| crystal | symmetry | theory | result |
|---|---|---|---|
| GaAg2BS4 | #82 | Boltzmann equation in r2SCAN+rVV10 | relative coherence contribution to the lattice thermal conductivity at room temperature (BTE, r2SCAN) 15.88 %; anisotropy factor κ_lat(max)/κ_lat(min) at room temperature from the BTE with the r2SCAN meta-GGA 1.41; κ_lat along the lowest-conductivity axis (T = 300 K, BTE, r²SCAN) 0.72 W/m·K; average phonon linewidth-to-frequency ratio at room temperature from the Boltzmann transport equation with r2SCAN 3.68 %; average κL at room temperature (BTE, r2SCAN) 0.92 W/m·K |
| Ga2MgGeN4 | #121 | Boltzmann equation in r2SCAN | relative coherence contribution to the lattice thermal conductivity at room temperature (BTE, r2SCAN) 0.14 %; anisotropy factor κ_lat(max)/κ_lat(min) at room temperature from the BTE with the r2SCAN meta-GGA 1.00; lowest directional κL at room temperature (r2SCAN) 89.0 W/m·K; average phonon linewidth-to-frequency ratio at room temperature from the Boltzmann transport equation with r2SCAN 0.41 %; average κL at room temperature (BTE, r2SCAN) 89.32 W/m·K |